Simulation summary

formula	symmetry	case	method	remark	result	observed
NbMo3S5Se3	P3m1	neutral Se-on-S antisite (site 3 of 5), 36-atom cell	GFN1-xTB (tight binding)	-	average DOS within approximately ±0.4 eV of the Fermi level 0.319 states/eV per atom	-
ferroelectric lithium tantalate	-	(11-20) facet, 10.3 Å thick layer	DFT (PBE)	doubtful: it includes the strain energy of another functional's geometry	surface energy per unit area 1.16 J/m²	-
PdNiGeSi	Pmn21, no. 31	-	PET-OMat-S (machine-learned potential)	-	modulus of rigidity (Hill average) 50.24 GPa; polycrystalline Young's modulus (Hill) 134.2 GPa	-
TiPt2S2Se4	P3m1, no. 156	neutral Se-on-Pt antisite defect (next to 3 S and 3 Se), 36-site supercell, all Δμ = 0 relative to the elemental phases	PBE+D3(BJ)	-	E_form 1.75 eV	-
PtPdSi2	Pmn21, no. 31	-	PET-OMAD-S (machine-learned potential)	-	enthalpy of formation -0.69 eV per atom	-
Hf2Zr3S10	C2/m	sheet, 2 layers	r²SCAN+D3(BJ)	-	ionization potential 6.74 eV	-
monoclinic silver(I) carbonate	-	(0 0 1) facet, 4.9 Å thick layer	DFT (PBE)	-	theoretical energy gap 1.46 eV	bulk Ag2CO3 (monoclinic, P21/m): band gap = 2.5 eV
SnPtSe3S	-	sheet	DFT (PBEsol)	doubtful: it includes the strain energy of another functional's geometry	enthalpy of formation -0.37 eV per atom	-